formula	space group	system	theory	remark	defect formation energy [eV]
CsVI3	P63/mmc	neutral V interstitial, 30-atom cell, from the pure elements	DFT-PBEsol	not the ground state	1.8
SrClBr	P4/nmm	neutral Br-on-Cl antisite, 24-atom cell, from the pure elements	vdW-DF3-opt1	-	0.5
orthorhombic ordered PbS0.25Se0.75	Pmm2, No. 25	neutral Vac_Pb defect (site 1 of 3), relative to the pure elements, supercell of 32 atoms	r²SCAN+rVV10	-	2.8
orthorhombic BaCaZnTe3	Cmcm, No. 63	neutral Vac_Te defect (6-fold site), relative to the pure elements, supercell of 36 atoms	r²SCAN+D3(BJ)-ATM+SOC	doubtful: it includes the strain energy of another functional's geometry	3.4
cubic K2NbRuO6	Fm-3m, No. 225	neutral Vac_Nb defect, relative to the pure elements, supercell of 40 atoms	hybrid DFT (HSE06)	doubtful: it includes the strain energy of another functional's geometry	8.9
tetragonal NbMoCr2N2	P4mm, No. 99	neutral Vac_N defect (next to 1 Cr, 4 Mo and 1 Nb), relative to the pure elements, supercell of 24 atoms	SevenNet-0 (machine-learned potential)	-	1.1
triclinic Pb6STe5	P-1, No. 2	neutral Vac_Pb defect (next to 2 S and 4 Te), relative to the pure elements, supercell of 24 atoms	SCAN+rVV10	doubtful: it includes the strain energy of another functional's geometry	2.0
monoclinic RbNaZnS2	C2/c, No. 15	neutral Vac_Rb defect, relative to the pure elements, supercell of 30 atoms	PET-OMat-S (machine-learned potential)	-	2.2